Task: estimate the r²SCAN+rVV10 result for a neutral Sb atom on N's site in clean AlN(000$\bar{1}$)-(2×2) with Al adatoms (1.00 nm² simulation cell) (remark: includes a rearrangement of the surface).
Answer: mean length of the Sb atom's bonds to the host (in the top atomic layer (a site that bears an adatom)) 2.74 Å, mean length of the Sb atom's bonds to the host (in the top atomic layer (a threefold site)) 2.75 Å and mean length of the Sb atom's bonds to the host (in the third atomic layer) 2.45 Å